{"formula": "ZrO2(-111) (monoclinic, clean surface)", "case": "Cl atom (bonded to B, and to Zr of the surface; one of 2 alike) of intact adsorbed BCl3, adsorbate coverage of 0.75 per nm²", "xc": "PBEsol ΔSCF on r2SCAN+rVV10 geometries", "remark": "not checked against measurements", "E_B(Cl 2p3/2) − E_B(Cl 2p3/2, Cl bonded to B in BCl3 gas) [eV]": -2.85}
{"formula": "hydroxylated α-Al2O3(0001) surface with 15.3 bridging OH groups per nm²", "case": "Cl atom (in Cl4W; bonded to W; accepting 2 H bonds from O; one of 4 alike) of the adsorbed product of the step O-H* + WCl5 → O-WCl4* + HCl, adsorbate coverage of 0.73 per nm²", "xc": "r2SCAN ΔSCF on r2SCAN+rVV10 geometries", "remark": "not checked against measurements; the product may have lower forms", "E_B(Cl 2p3/2) − E_B(Cl 2p3/2, Cl bonded to H in HCl gas) [eV]": -4.07, "initial-state term of ΔE_B(Cl 2p3/2) relative to Cl attached to H in HCl gas [eV]": -1.53, "final-state contribution to the Cl 2p3/2 core-level shift relative to Cl bonded to H in gas-phase HCl [eV]": -2.54}
{"formula": "dimerized (100) face of Si0.5Ge0.5, each dimer carrying OH on its silicon atom and H on its germanium atom, with the OH groups zigzagging from side to side along the row", "case": "Cl atom (bonded to Al; one of 3 alike) of intact adsorbed AlCl3, adsorbate coverage of 0.82 per nm²", "xc": "HSE06 ΔSCF on r2SCAN+rVV10 geometries", "remark": "not checked against measurements; one random arrangement of the alloy", "E_B(Cl 2p3/2) − E_B(Cl 2p3/2, Cl bonded to Al in AlCl3 gas) [eV]": -2.61}
{"formula": "HfO2(-111) (monoclinic, clean surface)", "case": "Cl atom (in Cl5W; bonded to W; Cl-W 2.34 Å) of reacted WCl6 (split into Cl5W (on Hf and O) and Cl (on Hf)), adsorbate coverage of 0.76 per nm²", "xc": "PBEsol ΔSCF on r2SCAN+rVV10 geometries", "remark": "not checked against measurements; other products may be lower; less sure, as electrons probably drifted into a level that the hole pulls down", "E_B(Cl 2p3/2) − E_B(Cl 2p3/2, Cl bonded to W in WCl6 gas) [eV]": -1.93}
{"formula": "unpassivated diamond (100) 2×1 with symmetric dimers", "case": "Cl atom (bonded to Mo) of intact adsorbed MoO2Cl2, adsorbate coverage of 0.99 per nm²", "xc": "PBEsol ΔSCF on r2SCAN+rVV10 geometries", "remark": "not checked against measurements; partly dissociated, with a bond stretched by over 18%", "E_B(Cl 2p3/2) − E_B(Cl 2p3/2, Cl bonded to Mo in MoO2Cl2 gas) [eV]": -2.97}
{"formula": "α-cristobalite SiO2(101) with 4.9 OCH3 per nm²", "case": "Cl atom (bonded to C of the surface) of reacted AlCl3 (split into AlCl2 (on O) and CH3Cl (with CH3 from the slab, with no bond to the surface)), coverage 0.61 per nm²", "xc": "PBEsol ΔSCF on r2SCAN+rVV10 geometries", "remark": "not checked against measurements; other products may be lower", "E_B(Cl 2p3/2) − E_B(Cl 2p3/2, Cl bonded to Al in AlCl3 gas) [eV]": -2.07}
{"formula": "hydroxylated anatase TiO2(001), with 4.7 terminal OH per nm²", "case": "Cl atom (in Cl3Zr; bonded to Zr; accepting an H bond from O; one of 3 alike) of the adsorbed product of the step O-H* + ZrCl4 → O-ZrCl3* + HCl, coverage 0.78 per nm²", "xc": "r2SCAN ΔSCF on r2SCAN+rVV10 geometries", "remark": "not checked against measurements; the real surface's full reconstruction is left out; the product may have lower forms", "E_B(Cl 2p3/2) − E_B(Cl 2p3/2, Cl bonded to Zr in ZrCl4 gas) [eV]": -1.88, "initial-state term of ΔE_B(Cl 2p3/2) relative to Cl attached to Zr in ZrCl4 gas [eV]": -0.82, "final-state contribution to the Cl 2p3/2 core-level shift relative to Cl bonded to Zr in gas-phase ZrCl4 [eV]": -1.06}
{"formula": "clean Cu2O(111) slab", "case": "Cl atom (bonded to Cu of the surface) of reacted SiHCl3 (split into Cl2HSi (on Cu and O) and Cl (on Cu)), adsorbate coverage of 0.81 per nm²", "xc": "HSE06 ΔSCF on r2SCAN+rVV10 geometries", "remark": "not checked against measurements; another termination may be more stable; the surface is metastable, as it has a lower form; includes a rearrangement of the slab; other products may be lower", "E_B(Cl 2p3/2) − E_B(Cl 2p3/2, Cl bonded to Si in SiHCl3 gas) [eV]": -3.49}